DFT results

formula & space group & system & theory & remark & result & expt. \\
\hline
Ca$_{2}$TiRuO$_{6}$ & P4/mmm & - & GGA-PBEsol & - & volume per atom 11.4 Å3/atom & - \\
(100)-oriented CrB-type YSi surface & - & film 4.3 angstroms in thickness & GGA-PBE & - & electron work function 3.62 eV & - \\
SiC & Imm2 & - & GFN1-xTB (tight binding) & - & density of states within about 0.4 eV of the Fermi energy 0.212 states/eV per atom & - \\
ZrNbN$_{2}$ & P-6m2 & neutral N$_\text{i}$ center, pure-element reservoirs, 36-atom supercell & PET-MAD-S 1.6 (machine-learned potential) & - & defect formation enthalpy ΔH$_{f}$ 3.89 eV & - \\
α-TiCl$_{3}$ & - & - & optB86b-vdW & doubtful: it includes the strain energy of another functional's geometry & formation enthalpy -1.83 eV/atom & formation enthalpy = -691 kJ/mol (α, BiI3 type) \\
Y2Zr2O7 & Fd-3m & neutral Y vacancy, 44-atom cell & r²SCAN & - & calculated largest E$_{g}$ near the Fermi energy 3.441 eV; calculated energy of the lowest unoccupied state relative to the highest occupied state 0.000 eV & - \\
(110)-oriented PtPdNi$_{2}$ surface & Pmmm & film 6.5 angstroms in thickness & r²SCAN & doubtful: it includes the strain energy of another functional's geometry & surface energy σ 1.66 J/m2 & - \\
NaLiCl$_{2}$ & P4/mmm & - & DFT-LDA & - & B$_{0}$ 36 GPa & - \\